Calculated properties

The etch step (*N)2(*NH)SiH + HF(g) + H2O(g) → (*N)2(*NH)SiF + H2(g) + H2O(g) (HF replacing H, with H2O as the proton's relay) on β-Si3N4(0001) surface with 6.0 NH2 groups and 6.0 NH groups per nm² (periodic slab with a lateral area of 1.50 nm²) was studied in HSE06-D3(BJ)//r²SCAN+rVV10 with a ωB97M-V cluster correction (remark: not checked against measurements), where its total binding energy of the two coadsorbed reactants relative to the free molecules and surface (negative if bound) equals -1.21 eV, its reaction energy ΔE_r (free reactants → free products) equals -1.52 eV, its adsorbed product complex energy with respect to the isolated reactants equals -2.01 eV and its ΔE_des for removal of both gas-phase products equals 0.49 eV.
The etch step (*Si)2(*SiH)Si(NH2) + HF(g) + H2O(g) → (*Si)2(*SiH)SiF + H2O(g) + NH3(g) (HF replacing NH2, with H2O as the proton's relay) on NH2/H-terminated Si(100)-(2×1) (one of each per dimer, all NH2 on one side of the row) (periodic slab with a lateral area of 1.18 nm²) was studied in HSE06-D3(BJ)//r²SCAN+rVV10 (remark: not checked against measurements), where its total binding energy of the two coadsorbed reactants relative to the free molecules and surface (negative if bound) equals -1.33 eV, its reaction energy ΔE_r (free reactants → free products) equals -0.74 eV, its adsorbed product complex energy with respect to the isolated reactants equals -1.46 eV and its ΔE_des for removal of both gas-phase products equals 0.72 eV.